WC-type ZrTe | PBE | mean Fermi velocity 2.729 10⁵ m/s
hexagonal hafnium nitride (HfN) (#194), +0.8% strain applied along the [0001] axis | PBEsol (remark: doubtful) | mean Fermi velocity 6.457 10⁵ m/s
TiZrGe2 (Cmmm), at 5 GPa | PBE (remark: doubtful) | mean Fermi velocity 3.419 10⁵ m/s
hexagonal zirconium nitride (ZrN) (#194), -0.5% strain applied along the [0001] axis | PBEsol (remark: doubtful) | mean Fermi velocity 4.777 10⁵ m/s
tetragonal Sn-Al compound Sn3Al (#123) | PBEsol (remark: doubtful) | mean Fermi velocity 11.23 10⁵ m/s
trigonal AgInOSe (#156) | PBE+D3(BJ) (remark: doubtful) | mean Fermi velocity 2.782 10⁵ m/s
trigonal titanium molybdenum nitride (TiMoN2) (#164), at the lattice parameters of ZrMoN2 | PBEsol | mean Fermi velocity 3.407 10⁵ m/s
Heusler MnFe2Al (#225) | AM05 | mean Fermi velocity 1.221 10⁵ m/s | largest spin moment on one atom 2.319 μB
PtTe2 (P-3m1) | PBE+D3(BJ) (remark: doubtful) | mean Fermi velocity 5.480 10⁵ m/s
CsCl-type LiAu (#221), [001]–[110] shear strain: +3% | AM05 (remark: doubtful) | mean Fermi velocity 8.760 10⁵ m/s
orthorhombic ordered Ta0.5Nb0.5As0.5P0.5 (#44), +1.6% biaxial strain parallel to (001) | PBEsol (remark: doubtful) | mean Fermi velocity 3.249 10⁵ m/s
hcp Rh (#194), +1% strain applied along the [0001] axis | revPBE (remark: doubtful) | mean Fermi velocity 3.695 10⁵ m/s
hexagonal MnTe, -1% biaxial strain parallel to (0001) | PBEsol | mean Fermi velocity 3.012 10⁵ m/s | largest spin moment on one atom 3.874 μB [lab value: unstrained MnTe (NiAs type, P63/mmc): ordered moment 5 μB (for Mn)]
BaGd (Pm-3m) | PBEsol | mean Fermi velocity 1.760 10⁵ m/s | largest spin moment on one atom 7.119 μB
hexagonal molybdenum zirconium nitride (MoZrN2) (#187), at the lattice parameters of HfZrN2 | LDA (remark: doubtful) | mean Fermi velocity 3.231 10⁵ m/s
cubic zirconium silicide (ZrSi) (#216), at a pressure of 12 GPa | WC | mean Fermi velocity 2.639 10⁵ m/s